First-principles data

r²SCAN+SOC predicts that a (10-10)-oriented surface of Pd7Pt2 in P-62m (19.7 Å slab) has an average DOS within approximately ±0.2 eV of the Fermi level of 1.788 states/eV per atom.
r²SCAN+rVV10 predicts that a (010)-oriented surface of Ni2Nb2GeSi in Pmc2_1 (21.3 Å slab) has an average DOS within approximately ±0.2 eV of the Fermi level of 0.697 states/eV per atom.
HSE06 predicts that a slab cut parallel to the (110) plane of AlPt2Mn (about 12 Å thick, with indium in place of the outermost aluminum) has an average DOS within approximately ±0.2 eV of the Fermi level of 0.276 states/eV per atom, a spin polarization near the Fermi level of -5.55 % and a largest on-site spin moment of 4.500 μ_B.
r²SCAN+rVV10 predicts that RhFeTi4 in P4/mmm has an average DOS within approximately ±0.2 eV of the Fermi level of 0.765 states/eV per atom.
PBEsol gives RhTa5 in Cmmm an average DOS within approximately ±0.2 eV of the Fermi level of 0.703 states/eV per atom, a Voigt–Reuss–Hill shear modulus of 76.48 GPa, an E_Hill of 206.2 GPa, a Poisson's ratio (Voigt–Reuss–Hill average) of 0.348, a polycrystalline P-wave velocity of 4.453 km s⁻¹ and a polycrystalline transverse sound velocity of 2.150 km s⁻¹.
HISS gives the (001) surface of Ti8In in I4/mmm (7.8 Å film) an average DOS within approximately ±0.2 eV of the Fermi level of 0.666 states/eV per atom.
PBEsol predicts that a (110)-oriented surface of Ru2WSi in P4/mmm (4.0 Å slab) has an average DOS within approximately ±0.2 eV of the Fermi level of 1.069 states/eV per atom.
HSE06 predicts that a (001)-oriented surface of MoHfGe in Pnma (16.5 Å slab) has an average DOS within approximately ±0.2 eV of the Fermi level of 0.419 states/eV per atom.
HSE06 gives a (100)-oriented surface of Hf8Si in I4/mmm (18.6 Å slab) an average DOS within approximately ±0.2 eV of the Fermi level of 0.693 states/eV per atom.
SOGGA predicts that a (101)-oriented surface of SnAu2 in I4/mmm (10.2 Å slab) has an average DOS within approximately ±0.2 eV of the Fermi level of 0.329 states/eV per atom.
PBEsol gives Mn2TaTi3 in P4/mmm an average DOS within approximately ±0.2 eV of the Fermi level of 1.083 states/eV per atom, a Voigt–Reuss–Hill shear modulus of 43.88 GPa, an E_Hill of 121.7 GPa, a second-order elastic constant C11 of 313.4 GPa, a second-order elastic constant C12 of 117.4 GPa and a second-order elastic constant C13 of 128.4 GPa.
HSE06 gives a (11-20)-oriented surface of Pt2Te in P6_3/mmc (7.8 Å slab) an average DOS within approximately ±0.2 eV of the Fermi level of 0.380 states/eV per atom.
LDA gives AgCuNiSn in R-3m an average DOS within approximately ±0.2 eV of the Fermi level of 0.435 states/eV per atom.
HSE06 gives the (001) surface of Ti2BN in Cmcm (9.0 Å film) an average DOS within approximately ±0.2 eV of the Fermi level of 0.289 states/eV per atom.
BEEF-vdW predicts that a slab cut parallel to the (110) plane of LaCa (≈10-Å-thick layer, film plane {100} in the underlying cubic frame, outermost Ca exchanged for Ba) has an average DOS within approximately ±0.2 eV of the Fermi level of 1.732 states/eV per atom.
PBEsol predicts that a (101) film of CaCu4Zn4 (about 11 Å thick (on the ordered crystal's own axes), with Mn for the outermost Cu) has an average DOS within approximately ±0.2 eV of the Fermi level of 0.521 states/eV per atom, a spin polarization near the Fermi level of -16.07 % and a largest on-site spin moment of 3.933 μ_B.